First-principles data

substrate-free ZrO<sub>2</sub> film with a thickness of 4 cation layers, cut parallel to the (001) plane of the polar Pca21 crystal, polar axis c, in-plane lattice relaxed, with areas as cut, bare, faces named by its polarization as cut by LDA on r2SCAN+rVV10 geometries (remark: not checked against measurements; the film left that phase as it relaxed, and what it became depends on the search) -> surface excess energy per unit area relative to the parent crystal, averaged over both sides 1.098 J/m^2, E − E(bulk monoclinic P21/c) 497.2 meV per cation, vacuum-level shift on going from the negatively to the positively polarised face 0.00 eV
substrate-free HfO<sub>2</sub> film with a thickness of 5 cation layers, cut parallel to the (111) plane of the polar Pca21 crystal, polar axis c, with 2 × (F⁻ added on the positive face and O replaced by F on the negative face) per 45 Å² cell by LDA on r2SCAN+rVV10 geometries (remark: not checked against measurements; includes the effect of the field from its faces' net charge) -> surface excess energy per unit area, averaged over the top and bottom surfaces and referenced to the crystal and free HF and H<sub>2</sub>O at 0 K 0.539 J/m^2, relative energy ΔE with the bulk m-phase (P21/c) and isolated HF and H<sub>2</sub>O at 0 K as reference states 199.6 meV per cation, formation energy per surface charge pair from the bare film and HF, with H<sub>2</sub>O as byproduct (negative values are favorable) -3.168 eV
substrate-free Hf<sub>0.5</sub>Zr<sub>0.5</sub>O<sub>2</sub> film with a thickness of 8 cation layers, cut parallel to the (011) plane of the polar Pca21 crystal, polar axis c, Hf and Zr in alternate planes, with 3 × (O replaced by NH) on each face per 37 Å² cell by r2SCAN+rVV10 (remark: not checked against measurements; includes the effect of the field from its faces' net charge; it may have no barrier to the lower form; only metastable) -> surface excess energy per unit area, averaged over the top and bottom surfaces and referenced to the crystal and free NH<sub>3</sub> and H<sub>2</sub>O at 0 K 3.314 J/m^2, relative energy ΔE with the bulk m-phase (P21/c) and isolated NH<sub>3</sub> and H<sub>2</sub>O at 0 K as reference states 1007.9 meV per cation, energy relative to the most stable structure found for this film 9 meV per cation